DFT results

Within HSE06 hybrid DFT, P on the Te site (P_Te) in HfZrCTe in P6₃mc (1/8 substitution) is found to have a density of states within about 0.4 eV of the Fermi energy of 0.162 states/eV per atom.

Within PBEsol+DMFT, Mo on the Ge site (Mo_Ge) (next to 3 Co and 6 Ti) in TiCoGe in P31m (1/9 substitution) is found to have a maximum PM-phase persistent d-shell moment of 0.177 μ_B and a maximum short-time (τ = 0) d-shell moment of 1.770 μ_B.

V₇Pt in I4/mmm was studied in DFT (PBEsol) (remark: without LO-TO splitting), where its top zone-centre optical mode equals 320 cm^-1.

ScZrSnC(11-20) in P-6m2 (film thickness 8.3 Å) was studied in PET-OMAD-S (machine-learned potential), where its surface energy equals 1.81 J m⁻².